## Ge4Te3Se (R3m)
PBEsol results
elastic Debye temperature: 253.5 K

## GaIn2Sb3 (Imm2)
PET-OMAD-S (machine-learned potential) results
elastic Debye temperature: 205.3 K

## Pb2SeS (P4/mmm)
WC results
elastic Debye temperature: 214.3 K

## Al4As3Sb (Pmm2)
PBEsol results
elastic Debye temperature: 349.8 K

## Co3Fe3Mn2 (R-3m)
MEAM (force field) results
elastic Debye temperature: 424.6 K

## HfGeSi4N8 (Pm)
GFN1-xTB (tight binding) results
elastic Debye temperature: 433.8 K

## Al5P4As (Imm2)
PET-OMAD-S (machine-learned potential) results
elastic Debye temperature: 473.7 K

## TiHfSrBaO6 (Pmmm)
SevenNet-0 (machine-learned potential) results
elastic Debye temperature: 523.6 K